DFT results

Formula; Space group; Method; γ (with SOC) [mJ/(mol K²)]
InPb3Bi; Cm; PBEsol with the coupling to phonons, with spin-orbit coupling; 16.82